* SrPbZrNbO6 [P2/m]: revTPSS N(E) within ~0.4 eV of EF 0.276 states/eV per atom
* tungstic oxide [P-421m], point defect Ta_W, x_Ta = 25%: PW91 (remark: doubtful: the moment doesn't fit the electron count, so bands are partly filled on this k-mesh) theoretical largest energy gap near the Fermi level 1.390 eV, theoretical gap between the highest occupied and lowest unoccupied levels 0.000 eV [observed: undoped WO3 (P21/c): band gap = 2.7 eV (indirect)]
* LaRu2Si2 [I4/mmm], (100) surface, 8.4 Å film: GGA-PBEsol E_vac − EF 4.26 eV
* cadmium(II) chloride [P-4m2], ultrathin sheet, thickness of 4 layers: PBEsol+D3(BJ) E_vac − E_VBM 7.49 eV
* ordered Ga1.5Al0.5AsN [Pm]: GGA-PBEsol ρ_calc 5.316 g/cm³, mean distance to the closest neighbouring atom 2.073 Å, a 5.825 Å, cell parameter along the b axis 3.577 Å, lattice constant c 6.206 Å, cell angle beta (conventional cell) 90.45 deg
* ordered LaBr2.5Cl0.5 [Pm]: GGA-PBEsol formation energy -2.25 eV per atom
* pyrite-type ruthenium disulphide [Pa-3], point defect S_Ru^{×}, 24-atom host supercell, Ru-rich regime: r²SCAN formation energy E_f 7.19 eV
* BiSbSeTe2 [C2/m], ultrathin sheet, 1 monolayer: PBE+D3(BJ) cleavage energy 0.44 J/m²